Computed values

crystal; space group; system; theory; remark; mean electron effective mass [m_e]
Li₂VBiO₆; R3, no. 146; -; AM05; doubtful; 0.58
tetragonal perovskite PbVO₃; -; under biaxial strain of +2.25% in the (001) plane, other dimensions fixed; DFT (r2SCAN); -; 4.09
Ca₂ZrTiO₆; P4/mmm, no. 123; -; DFT (PBE); doubtful; 0.66
GeHfO₄; P2₁/m, no. 11; uniaxial [100] strain of +3%, laterally clamped; DFT (PBEsol); -; 0.68
delafossite ScAgO₂; R3̄m, no. 166; -; DFT (PBE); -; 0.58
ordered W₀.₂₅Mo₀.₇₅O₃; Pm, no. 6; -; rVV10; -; 0.92
Si₂CGe; I4̄2d, no. 122; -; GFN1-xTB (tight binding); doubtful; 0.33
KLiTe; P4/nmm, no. 129; -; r2SCAN+D3(BJ); -; 0.27
ordered Hf₀.₅Zr₀.₅O₂; P4/mmm, no. 123; under 2 GPa; mBJ; -; 1.16
ordered W₀.₅Mo₀.₅S₂; -; sheet; DFT (PBE); -; 0.40
o-hafnium oxide; Pca2₁, no. 29; -; DFT (PBE); -; 2.00
cubic PbZrO3; Pm-3m; -; r2SCAN+rVV10; -; 0.28
AlBN₂; P3m1, no. 156; under 4 GPa; DFT (PBEsol); -; 0.49
Sn₂GeSiO₈; I4̄, no. 82; -; DFT (PBEsol); -; 0.22
yttrium niobate (YNbO₄); P4̄m2, no. 115; -; DFT (PBEsol); doubtful; 0.60
Ga5AlAs6; Cm; -0.5% biaxial strain in the (001) plane; DFT (r2SCAN); -; 0.09
SnGeSeTe; Pmn2₁, no. 31; -; vdW-DF-C09; doubtful: the gap is so narrow that the bands may be inverted; 0.23
Sn₂ZrPbO₆; P4/mmm, no. 123; -; DFT (PBEsol); -; 0.25
Al₆NP₅; C222, no. 21; -; mBJ; -; 0.34
Cd₂HfGeO₆; R3, no. 146; -; DFT (PBEsol); -; 0.28
ZrSi₂O₆; C222, no. 21; -; DFT (r2SCAN); -; 0.60
PbCdSe₂; R3̄m, no. 166; +3% equibiaxial strain in (0001); DFT (PBE); -; 0.19
PbSiN₂; P3m1, no. 156; -0.5% equibiaxial strain in (0001); r2SCAN+rVV10; doubtful; 0.59
ordered AlSe₀.₇₅S₀.₂₅; P3m1, no. 156; -; PBEsol+D3; -; 0.67